Calculated properties

compound & space group & system & functional & remark & result \\
\hline
RhAl & Pm-3m & dissolved Ru, rich limits set by the pure elements or spontaneous vacancies, ignoring other compounds & optB86b-vdW on r2SCAN geometries & the same calculation in r2SCAN missed its lab check & activation energy for Rh-vacancy-mediated diffusion at equilibrium under Rh-rich conditions, referenced to the most stable site 5.66 eV; Q (V_Rh mechanism, equilibrium, Al-rich, from the most stable site) 3.93 eV \\
RhSi & Pnma & dissolved Pt, rich limits set by the pure elements or spontaneous vacancies, ignoring other compounds & optB86b-vdW on r2SCAN geometries & the same calculation in r2SCAN missed its lab check & activation energy for Rh-vacancy-mediated diffusion at equilibrium under Rh-rich conditions, referenced to the most stable site 5.41 eV; Q (V_Rh mechanism, equilibrium, Si-rich, from the most stable site) 3.84 eV \\